Computed values

We ran PBEsol on a neutral Y interstitial (Y_i) in tetragonal Y5Au2Sb (space group I4/mcm, No. 140) (32-atom cell, from the pure elements) and found that its formation energy is 3.06 eV. When the neutral Si vacancy (V_Si) (site 1 of 2) in orthorhombic RuNi3Si8 (space group Fmmm, No. 69) (24-atom cell, from the pure elements) is calculated with optB88-vdW (remark: doubtful: it includes the strain energy of another functional's geometry), the formation energy is 1.23 eV. When a neutral S vacancy in CsFeS2O8 (space group P-3) (36-atom cell, from the pure elements) is calculated with r2SCAN (remark: not the ground state), the formation energy is 9.10 eV. When the neutral Ti vacancy (V_Ti) in rhombohedral Ti3Pd4 (space group R-3, No. 148) (28-atom cell, Pd-rich) is calculated with HSE06 (remark: doubtful: it includes the strain energy of another functional's geometry), the formation energy is 0.26 eV. We ran r2SCAN on the neutral Cl vacancy (V_Cl) (site 1 of 2) in rhombohedral Na3LuCl6 (space group R3, No. 146) (30-atom cell, from the pure elements) and found that its formation energy is 4.92 eV. When neutral Ca on the Ba site (Ca_Ba) in tetragonal BaCaGa (space group P4/nmm, No. 129) (24-atom cell, from the pure elements) is calculated with LDA (remark: doubtful: it includes the strain energy of another functional's geometry), the formation energy is 0.47 eV. We ran PBEsol on a neutral Si vacancy in PtSiSb (space group Pbca) (24-atom cell, from the pure elements) and found that its formation energy is 2.36 eV. When the neutral Au vacancy (V_Au) (site 2 of 2) in monoclinic Sr2Au6AgZn (space group C2/m, No. 12) (30-atom cell, from the pure elements) is calculated with PBEsol, the formation energy is 0.98 eV. We ran r2SCAN on the neutral O vacancy (V_O) (next to 1 Cr, 1 Mn and 1 W) in orthorhombic MnCr2WO8 (space group Cmmm, No. 65) (24-atom cell, from the pure elements) (remark: not the ground state) and found that its formation energy is 3.70 eV. We ran HSE06 on neutral Ge on the N site (Ge_N) (site 2 of 2) in trigonal Zr8Ge2C3N3 (space group P-3m1, No. 164) (48-atom cell, from the pure elements) (remark: doubtful: it includes the strain energy of another functional's geometry) and found that its formation energy is 4.32 eV. When neutral Au on the Cu site (Au_Cu) (next to 1 Al, 8 Au and 5 Cu) in tetragonal Au5Cu4Al (space group P4/mmm, No. 123) (40-atom cell, from the pure elements) is calculated with r2SCAN+SOC (remark: doubtful: it includes the strain energy of another functional's geometry), the formation energy is 0.20 eV. When the neutral Ag vacancy (V_Ag) in monoclinic Sr2AgGe2 (space group C2/m, No. 12) (30-atom cell, from the pure elements) is calculated with r2SCAN (remark: doubtful: it includes the strain energy of another functional's geometry), the formation energy is 0.84 eV. When the neutral Hf vacancy (V_Hf) in tetragonal HfRu2FeC (space group P4/mmm, No. 123) (30-atom cell, from the pure elements) is calculated with HSE06 (remark: doubtful: it includes the strain energy of another functional's geometry), the formation energy is 0.10 eV. We ran PBEsol on neutral S on the Sn site (S_Sn) in triclinic Pb3SnS4 (space group P-1, No. 2) (32-atom cell, from the pure elements) (remark: doubtful) and found that its formation energy is 1.81 eV. We ran HSE06 on the neutral Ag vacancy (V_Ag) in tetragonal Sc4RuAg (space group P4/mmm, No. 123) (24-atom cell, from the pure elements) (remark: doubtful: it includes the strain energy of another functional's geometry) and found that its formation energy is 1.56 eV. When neutral Ru on the Al site (Ru_Al) (site 2 of 3) in rhombohedral Ru2CoNi2Al3 (space group R3m, No. 160) (32-atom cell, from the pure elements) is calculated with PBEsol, the formation energy is 2.81 eV.